Mo(110) with half a monolayer of O adsorbed at three-fold hollows in a (2×1) pattern, surface Mo atom (bonded to 2 O and 10 Mo, and to N of the adsorbate; 1.1 Å below the adsorbate-free surface's top heavy atom) beside the adsorbed product of the step N2H4 → NHNH2* + H* (N2H4 dissociates at a bond to H), adsorbate coverage of 0.89 per nm² by PBEsol ΔSCF on r2SCAN+rVV10 geometries (remark: the product may have lower forms) -> core-level Mo 3d5/2 binding energy (from the Fermi level, calibrated to one measured line) 228.29 eV, core-level Mo 3d5/2 binding-energy shift (relative to the substrate's own line) 0.39 eV